- freestanding ZrO<sub>2</sub> membrane with (111) faces and 10 cation layers, derived from the polar oIII polymorph (Pca2_1), polar axis ∥ c, H<sub>2</sub>O adsorbed on both sides (4 per side per 46 Å² cell), the positive side losing 1 H⁺ per cell to the negative side: r2SCAN+rVV10 (remark: not checked against measurements) surface stress along the 7.17 Å cell edge (tensile positive) 1.25 N/m, τ<sub>⊥</sub> (surface stress normal to the 7.17 Å cell edge, tension positive) 0.78 N/m, abs. shear surface stress (along the 7.17 Å cell axis) 0.00 N/m